bare Cu(111) slab, reaction AlEt3 → C6H14Al* + H* (by C-H scission; AlEt3 = triethylaluminium), lateral cell area: 0.88 nm² by optB88-vdW//r2SCAN+rVV10 (remark: r2SCAN+rVV10 missed its lab check on barriers; crowded by its periodic images) => activation barrier from the adsorbed state 0.93 eV, energy of the transition state with respect to the separated reactants -0.17 eV
2×1-reconstructed clean Si(001), reaction PH3(g) → PH2* + H* (dissociative adsorption; PH2 goes to the Si atom and H to the Ga atom) at the two atoms of one dimer (bare Si and bare Ga), 2.36 nm² slab cell by HSE06-D3(BJ)//r2SCAN+rVV10 (remark: r2SCAN+rVV10 missed its lab check on barriers; the adsorbed state is at another site) => activation energy from the adsorbed state 1.28 eV
a-SiO₂ with 4.1 OH/nm², etch step (*O)3SiF + HCl(g) → (*O)2SiClF + *OH (HCl breaking the Si-O back bond), initial Si site coordination: 1 F at 1.58 Å + 3 O at 1.60/1.61/1.63 Å, A_cell = 1.45 nm² by r2SCAN+rVV10 (remark: this method missed its lab check on barriers; one patch of a glass that a learned potential made; one site of one small amorphous model; the reference surface relaxed to a lower form; the surface is metastable, as it has a lower form) => activation energy from the adsorbed state 1.32 eV, ETS − E_separated reactants 0.98 eV, reverse barrier 1.68 eV
mono-H-terminated Si(111), one H per top-layer Si, etch step (*Si)SiHF2 + HF(g) → *SiH + SiHF3(g) (HF breaking the last Si-Si back bond), lateral cell area of 1.15 nm² by r2SCAN+rVV10 (remark: this method missed its lab check on barriers) => activation energy from the adsorbed state 1.33 eV, ETS − E_separated reactants 1.05 eV, reverse barrier from the adsorbed products 2.65 eV
fluorinated wurtzite ZnO(0001), with 5.6 bridging F per nm², etch step *ZnF2 + *O + HF(g) + H2O(g) → *ZnF2-F + *O-H + H2O(g) (HF splitting its H-F bond over ZnF2 and O, with H2O as the proton's relay), lateral cell area of 1.08 nm² by r2SCAN+rVV10 (remark: not checked against measurements; a higher saddle may lie on the way; the barrier may be largely the molecule's release from another site; the polar slab has an unscreened field) => activation energy from the adsorbed state 1.19 eV, ETS − E_separated reactants -0.99 eV
non-crystalline HfO₂ with 6.7 F atoms per square nanometre, ligand transfer F* + SOCl2 → Cl* + SOFCl, which hands Cl to a top Hf atom (originally bonded to 5 F and 1 O), lateral cell area of 1.19 nm² by rev-vdW-DF2//r2SCAN+rVV10 (remark: r2SCAN+rVV10 missed its lab check on barriers; a higher saddle may lie on the way; a lower path may exist; one patch of a glass that a learned potential made; the barrier may be largely the molecule's release from another site; the surface is metastable, as it has a lower form) => activation energy from the adsorbed state 1.11 eV, ETS − E_separated reactants 0.38 eV, reverse barrier from the adsorbed products 0.29 eV, effective barrier including desorption, defined as the largest rise from any state to a later state 1.11 eV
β-Si₃N₄(0001) (NH₂: 6.0 nm⁻², NH: 6.0 nm⁻²), etch step (*N)2(*NH)Si(OH) + HF(g) → (*N)(*NH)SiF(OH) + *NH (HF breaking the Si-N back bond (to *N)), periodic slab with a lateral area of 1.50 nm² by RPBE//r2SCAN+rVV10 (remark: r2SCAN+rVV10 missed its lab check on barriers; a higher saddle may lie on the way) => activation energy from the adsorbed state 2.28 eV, energy of the transition state with respect to the infinitely separated reactants 1.89 eV, reverse barrier 1.47 eV
OH-terminated a-WO₃ (4.1 OH/nm²) as a model for tungsten native oxide, reaction Ru(EtCp)2 → C14H17Ru* + H* (by C-H scission; Ru(EtCp)2 = bis(ethylcyclopentadienyl)ruthenium), lateral cell area: 1.46 nm² by optB88-vdW//r2SCAN+rVV10 (remark: r2SCAN+rVV10 missed its lab check on barriers; a higher saddle may lie on the way; an unconfirmed saddle; one patch of a glass that a learned potential made) => activation barrier from the adsorbed state 1.66 eV, energy of the transition state with respect to the separated reactants 0.32 eV
bare Ge(111)-(2×2) surface with adatoms, reaction GeH4(g) → GeH3* + H* (dissociative adsorption; GeH3 goes to the Ge rest atom and H to the Ge adatom) at an adatom and the nearest rest atom (bare Ge and bare Ge), 1.66 nm² slab cell by r2SCAN+rVV10 (remark: this method missed its lab check on barriers) => activation energy from the adsorbed state 0.81 eV, ETS − E(separated reactants) 0.54 eV, reverse barrier 1.58 eV, overall energy barrier (largest rise from any state to a later one) 0.81 eV
AlF₃/α-AlF₃(011̄2) with one AlF₃ unit added, ligand transfer F* + HCOOH → HCOO* + HF, which hands HCOO to the added Al atom (originally bonded to 5 F), lateral cell area of 1.92 nm² by RPBE//r2SCAN+rVV10 (remark: r2SCAN+rVV10 missed its lab check on barriers; a higher saddle may lie on the way; a lower path may exist; the barrier may be largely the molecule's release from another site) => activation energy from the adsorbed state 1.63 eV, ETS − E_separated reactants 0.49 eV, reverse barrier from the adsorbed products 0.71 eV
Mo(110) bearing 3.6 terrace O per nm², etch step *MoO2 + *O → MoO3(g) (the Mo is an adatom, and takes O from the terrace), lateral cell area of 1.12 nm² by r2SCAN+rVV10 (remark: not checked against measurements; a lower path may exist) => activation energy barrier 1.40 eV, reverse barrier from an intermediate 0.42 eV, effective barrier including desorption, defined as the largest rise from any state to a later state 7.55 eV
OH-covered Cu₂O(100) (5.6 bridging OH per nm²), a model for native Cu oxide, reaction [C4H9S]* + Ru(EtCp)2 → EtCp* + [C4H9S]Ru(EtCp) (Ru(EtCp)2 = bis(ethylcyclopentadienyl)ruthenium) at a full inhibitor layer of butanethiol (bound by BuSH + OH* → C4H9S* + H2O; 5.6 per nm²), lateral cell area: 1.43 nm² by r2SCAN+rVV10 (remark: not checked against measurements; a surface atom is drawn up, over an unknown barrier; an inhibitor lifts off the surface, over an unknown barrier; crowded by its periodic images; from a constrained structure, not a true saddle) => activation barrier from the adsorbed state 6.20 eV